DFT results

Within r²SCAN, IrMo2O6 (No. 136) is found to have a density of 8.09 g/cm3, a decomposition energy (negative if stable) of 140 meV/atom, an atomisation energy per atom of 5.64 eV/atom and an electronic density of states at the Fermi level N(EF) of 0.22 per eV per atom.
Within r²SCAN, TcSi2 (No. 139) is found to have a density of 6.61 g/cm3, a decomposition energy (negative if stable) of 168 meV/atom, an atomisation energy per atom of 5.55 eV/atom and an electronic density of states at the Fermi level N(EF) of 0.47 per eV per atom.
CsZr6Se8 (No. 147) was studied in r²SCAN, where its density equals 6.05 g/cm3, its decomposition energy (negative if stable) equals 23 meV/atom, its atomisation energy per atom equals 5.25 eV/atom and its electronic density of states at the Fermi level N(EF) equals 0.47 per eV per atom.
Mn15Ni47BeB (Imm2) was studied in GGA-PBEsol, where its density equals 8.81 g/cm3, its decomposition energy (negative if stable) equals 33 meV/atom and its electronic density of states at the Fermi level N(EF) equals 1.07 per eV per atom.
Zr5Nb3N8 (Im-3m) was studied in GGA-PBEsol, where its density equals 7.79 g/cm3, its decomposition energy (negative if stable) equals 63 meV/atom and its electronic density of states at the Fermi level N(EF) equals 0.34 per eV per atom.
Within r²SCAN, SrCa3CdO5 (No. 8) is found to have a density of 4.66 g/cm3, a decomposition energy (negative if stable) of 20 meV/atom and an atomisation energy per atom of 5.10 eV/atom.
Within r²SCAN, Zr3Ni4Sn3 (No. 119) is found to have a density of 8.15 g/cm3, a decomposition energy (negative if stable) of 65 meV/atom, an atomisation energy per atom of 5.16 eV/atom and an electronic density of states at the Fermi level N(EF) of 0.40 per eV per atom.
Within r²SCAN, ErAuSn (P63mc) is found to have a density of 11.62 g/cm3, a decomposition energy (negative if stable) of 70 meV/atom and an electronic density of states at the Fermi level N(EF) of 0.11 per eV per atom.
Pm2Cd3F12 (P-3) was studied in r2SCAN+rVV10, where its density equals 6.59 g/cm3 and its decomposition energy (negative if stable) equals 14 meV/atom.
Zr7VFeNi7As8 (No. 6) was studied in r²SCAN, where its density equals 8.02 g/cm3, its decomposition energy (negative if stable) equals 53 meV/atom, its atomisation energy per atom equals 5.22 eV/atom and its electronic density of states at the Fermi level N(EF) equals 0.51 per eV per atom.
Within r2SCAN+U+rVV10, Al4Cr5Se12 (No. 10) is found to have a density of 4.63 g/cm3, a decomposition energy (negative if stable) of 28 meV/atom and an electronic density of states at the Fermi level N(EF) of 0.15 per eV per atom.
Within r²SCAN, MoCoAl (No. 216) is found to have a density of 6.87 g/cm3, a decomposition energy (negative if stable) of 262 meV/atom, an atomisation energy per atom of 4.75 eV/atom and an electronic density of states at the Fermi level N(EF) of 0.07 per eV per atom.
Within r2SCAN+rVV10, RhPd3Bi8 (No. 148) is found to have a density of 11.51 g/cm3, a decomposition energy (negative if stable) of 37 meV/atom, an atomisation energy per atom of 3.48 eV/atom and an electronic density of states at the Fermi level N(EF) of 0.39 per eV per atom.
Within r²SCAN, Gd16MnSi7O40 (No. 1) is found to have a density of 6.77 g/cm3, a decomposition energy (negative if stable) of 18 meV/atom and an atomisation energy per atom of 6.84 eV/atom.
Within r²SCAN, monoclinic Gd2MoO6 is found to have a density of 7.06 g/cm3, a decomposition energy (negative if stable) of -51 meV/atom and an atomisation energy per atom of 6.56 eV/atom.
Ba6SbO4(AsO4)3 (No. 160) was studied in r²SCAN, where its density equals 5.61 g/cm3, its decomposition energy (negative if stable) equals 22 meV/atom and its atomisation energy per atom equals 5.12 eV/atom.
BeSc2S4 (No. 62) was studied in r²SCAN, where its density equals 2.76 g/cm3, its decomposition energy (negative if stable) equals 29 meV/atom and its atomisation energy per atom equals 5.27 eV/atom.
CsTa9W4GaBi4 (Pmmm) was studied in r²SCAN, where its density equals 13.01 g/cm3, its decomposition energy (negative if stable) equals 107 meV/atom, its atomisation energy per atom equals 6.16 eV/atom and its electronic density of states at the Fermi level N(EF) equals 0.28 per eV per atom.
Within r²SCAN, ThAg2In (No. 225) is found to have a density of 10.26 g/cm3, a decomposition energy (negative if stable) of 8 meV/atom, an atomisation energy per atom of 3.77 eV/atom and an electronic density of states at the Fermi level N(EF) of 0.47 per eV per atom.
Within r2SCAN+rVV10, Cs2Ag2PdTe3 (P21/m) is found to have a density of 6.32 g/cm3, a decomposition energy (negative if stable) of 68 meV/atom, an atomisation energy per atom of 3.11 eV/atom and an electronic density of states at the Fermi level N(EF) of 0.33 per eV per atom.
When BeF2 (amorphous, glass) is measured, the density is 1.99 g/cm³. When BeF2 (phase not stated) is measured, the cohesive energy is 5.13 eV per atom (heats of formation). Within r2SCAN+rVV10, BeF2 (No. 166) is found to have a density of 1.34 g/cm3, a decomposition energy (negative if stable) of 38 meV/atom and an atomisation energy per atom of 5.37 eV/atom.
Within r²SCAN, RhAuSn3 (No. 160) is found to have a density of 9.87 g/cm3, a decomposition energy (negative if stable) of 59 meV/atom, an atomisation energy per atom of 3.97 eV/atom and an electronic density of states at the Fermi level N(EF) of 0.46 per eV per atom.
When ZrTe5 (Cmcm) is measured, the density is 6.102 g/cm³ (X-ray lattice constants). ZrTe5 (No. 63) was studied in r2SCAN+D4, where its density equals 5.87 g/cm3, its decomposition energy (negative if stable) equals -25 meV/atom and its electronic density of states at the Fermi level N(EF) equals 0.02 per eV per atom.
Ti3Si2N6 (No. 166) was studied in r²SCAN, where its density equals 4.25 g/cm3, its decomposition energy (negative if stable) equals 73 meV/atom, its atomisation energy per atom equals 6.29 eV/atom and its electronic density of states at the Fermi level N(EF) equals 0.22 per eV per atom.
W4BeB4 (No. 63) was studied in r²SCAN, where its density equals 14.58 g/cm3, its atomisation energy per atom equals 7.03 eV/atom and its electronic density of states at the Fermi level N(EF) equals 0.30 per eV per atom.
CaTe2O7 (No. 74) was studied in r²SCAN, where its density equals 4.85 g/cm3, its decomposition energy (negative if stable) equals 72 meV/atom and its atomisation energy per atom equals 4.13 eV/atom.
When Cu2SiSe3 (β, monoclinic, Cc) is measured, the density is 5.237 g/cm³ (X-ray density). Within r2SCAN+rVV10, Cu2SiSe3 (No. 9) is found to have a density of 5.32 g/cm3, a decomposition energy (negative if stable) of 19 meV/atom and an atomisation energy per atom of 3.87 eV/atom.
Within r²SCAN, ordered In1.5Al0.5O3 (No. 33) is found to have a density of 6.23 g/cm3, a decomposition energy (negative if stable) of 67 meV/atom and an atomisation energy per atom of 4.93 eV/atom.
Cs4MgCl6 (No. 167) was studied in r2SCAN+rVV10, where its density equals 3.38 g/cm3, its decomposition energy (negative if stable) equals 21 meV/atom and its atomisation energy per atom equals 3.49 eV/atom.
Li4Sc7Zr10N19 (No. 164) was studied in r²SCAN, where its density equals 5.55 g/cm3, its atomisation energy per atom equals 6.42 eV/atom and its electronic density of states at the Fermi level N(EF) equals 0.173 per eV per atom.
K2Ta3Ru8In2Sn5 (No. 123) was studied in r2SCAN+rVV10, where its density equals 10.13 g/cm3, its atomisation energy per atom equals 5.48 eV/atom and its electronic density of states at the Fermi level N(EF) equals 0.223 per eV per atom.
half-Heusler NbIrSn was studied in r²SCAN, where its density equals 11.24 g/cm3, its decomposition energy (negative if stable) equals -241 meV/atom and its atomisation energy per atom equals 6.26 eV/atom.